| crystal | symmetry | system | theory | E_strained − E_unstrained [meV per atom] | uniaxial stress σ (positive in tension) [GPa] |
|---|---|---|---|---|---|
| HfOS | P213 | +3% uniaxial strain along [001], other dimensions held | PET-OMat-S (machine-learned potential) | 8.551 | 5.850 |